Calculations on MnCoBi3 [Cmmm] (+1.8% shear strain between [001] and [010]) with DFT (PBEsol) yield a mean density of states in a window of roughly ±0.2 eV centred on EF of 0.601 states/eV per atom, a spin polarisation of the electronic states near the Fermi level of -6.88 %, a maximum local spin moment of 3.659 Bohr magnetons, an E_strained − E_unstrained of 0.155 meV/atom and a shear stress of 0.112 GPa.
With HSE06 hybrid DFT, we obtain for CaO6Sr5 [No. 12] (biaxial ε∥ = -3%, (010) plane) a distance from oxygen to the furthest atom in its first coordination sphere of 2.617 Å and a (010) out-of-plane strain of 2.031 %.
With r2SCAN meta-GGA, we obtain for InB4N3P2 [R3m] a mean density of states in a window of roughly ±0.2 eV centred on EF of 0.068 states/eV per atom.
With r2SCAN meta-GGA, we obtain for LaY4Cd5 [P4/mmm] (on the lattice of LaY4In5) an average nearest-neighbor distance of 3.261 Å and an average distance from the Cd site to the atoms in its nearest-neighbour shell of 3.383 Å.
With PET-MAD-S 1.6 (machine-learned potential), we obtain for GeInMg2Sr [No. 107] a volume of 25.5 Å³/atom.
Calculations on Ge6SnTe8 [No. 148] with r2SCAN+rVV10 yield a volume of 30.9 Å³/atom.
Experimentally, Cr2N (P-31m) has a formation enthalpy of -0.43364 eV/atom (298 K). With PET-OMat-S (machine-learned potential), we obtain for Cr2N [I41/amd] a formation energy per atom of -0.34 eV per atom.
With TASK, we obtain for Al4As4SZn [No. 160] an electron band mass of 0.34 m_0.
When unstrained LaSb (NaCl type, Fm-3m) is measured, the band gap is 0 eV (a metal, no gap). Calculations on LaSb [P4/mmm] (on the lattice of PuSb) with r2SCAN meta-GGA yield a calculated E_gap of 0.00 eV.
Calculations on PbV5 [No. 65] with DFT-LDA yield a mean density of states in a window of roughly ±0.2 eV centred on EF of 0.896 states/eV per atom.
Calculations on Al5GaInP7 [No. 160] (biaxial ε∥ = +1%, (0001) plane) with r2SCAN+rVV10 yield a mh* (harmonic average over directions) of 0.406 m_0.
Calculations on MgSSeZn [No. 160] with SCAN yield a volume of 22.5 Å³/atom.
With rVV10, we obtain for C10H10AuN2Te8 [No. 2] a volume of 17.9 Å³/atom.
Calculations on Na3SbTe4 [No. 65] with WC (remark: doubtful: it includes the strain energy of another functional's geometry) yield a formation energy per atom of -0.49 eV per atom.
Calculations on Ag2AlAu [No. 123] with DFT (PBEsol) yield a formation energy per atom of -0.09 eV per atom.
Calculations on As2In5N3 [No. 139] (at 9 GPa) with PET-OMAD-S (machine-learned potential) (remark: doubtful: it relaxed to a cell whose proportions differ from the given one's by over 8%) yield a volume of 16.1 Å³/atom.
With mBEEF, we obtain for silicon tetrabromide [No. 15] (at 8 GPa) (remark: doubtful) a mh* (harmonic average over directions) of 1.344 m_0.
Calculations on ZnCd3S4 [I-42m] with r2SCAN-L yield a volume of 24.0 Å³/atom.
Calculations on CrMoNb2Ta8 [No. 139] with r2SCAN meta-GGA yield a volume of 17.3 Å³/atom.
With SevenNet-0 (machine-learned potential), we obtain for Mn3Pt [No. 115] (-1.6% uniaxial strain parallel to [100]) (remark: doubtful) an E_strained − E_unstrained of 0.621 meV/atom and an applied uniaxial stress (σ > 0 for tension) of -1.299 GPa.
With DFT (PBEsol), we obtain for Hf2Mo3N4 [No. 164] a formation energy per atom of -0.98 eV per atom.
Calculations on MoNi3 [No. 59] (biaxial ε∥ = +0.8%, (001) plane) with DFT-LDA yield a mean density of states in a window of roughly ±0.2 eV centred on EF of 0.816 states/eV per atom.
With r2SCAN meta-GGA, we obtain for Al5Bi2GaPSb3 [No. 8] an electron band mass of 0.07 m_0.
Calculations on BaY2O2 [I4/mmm] with SevenNet-l3i5 (machine-learned potential) (remark: doubtful: it relaxed to a cell whose proportions differ from the given one's by over 8%) yield a bulk elastic modulus of 82 GPa.